| Compound | Space group | System | Theory | Remark | Result |
|---|---|---|---|---|---|
| ordered Ga0.5Al0.5Sb | No. 6 | neutral Sb monovacancy (V_Sb) (site 3 of 6), 24 atoms per supercell, pure elements as reference | WC | doubtful: it includes the strain energy of another functional's geometry | E_form 3.02 eV |
| Co(001) slab | No. 225 | film thickness 3.5 Å | DFT-PBEsol | - | density of states N(E) averaged over approximately E_F ± 0.2 eV 1.234 states/eV per atom; spin polarization near the Fermi level -74.05 %; highest spin magnetic moment among all atomic sites 1.784 μB |
| In2NAs | No. 160 | neutral As monovacancy (V_As), 52 atoms per supercell, pure elements as reference | DFT-PBE | doubtful: it includes the strain energy of another functional's geometry | E_form -0.80 eV |
| titanium sulfide TiS3 | No. 11 | sheet, 2-layer-thick film | DFT-HSE06 | doubtful: the run may have ended in a false, metastable or unconverged electronic or spin state | ionization potential 5.84 eV |
| gallium aluminum nitride Ga5AlN6 | No. 8 | - | DFT-PBE | - | theoretical bandgap 1.98 eV |
| TiSiC2(11-20) slab | No. 156 | film thickness 6.5 Å | PW91 | - | ionization potential 4.29 eV |
| ordered MoSe1.5Te0.5 | No. 8 | - | DFT-PBE | doubtful: it includes the strain energy of another functional's geometry | enthalpy of formation -0.54 eV atom⁻¹ |
| WMoSe4 | Cc | - | SevenNet-l3i5+D3(BJ) (machine-learned potential) | - | V/N 19.8 Å^3/atom |
| tetragonal PbTiO3 | No. 99 | Bi atom occupying a Ti lattice site (Bi_Ti), 1/6 substitution | PBEsol+U | - | net magnetic moment of the simulation cell (spin only) 1 μB; highest spin magnetic moment among all atomic sites 0.249 μB |
| Li4Nb3Mn3Te2O16 | No. 8 | neutral Mn-on-Li antisite defect (Mn_Li) (site 4 of 4), cell size N_atoms = 28 | LAK | not the ground state | net magnetic moment of the simulation cell (spin only) 20 μB; highest spin magnetic moment among all atomic sites 4.495 μB |
| BaFeO3 | Pm-3m | - | DFT (LDA) | - | density of states N(E) averaged over approximately E_F ± 0.4 eV 0.271 states/eV per atom; spin polarization near the Fermi level -20.00 %; Hill shear modulus 111.3 GPa; Young's modulus E in the Hill approximation 277.3 GPa; elastic modulus C11 295.4 GPa; elastic modulus C12 124.5 GPa |
| indium aluminum nitride InAl2N3 | No. 4 | - | DFT-HSE06 | - | theoretical largest E_g near the Fermi energy 2.869 eV; theoretical HOMO-LUMO gap 2.869 eV |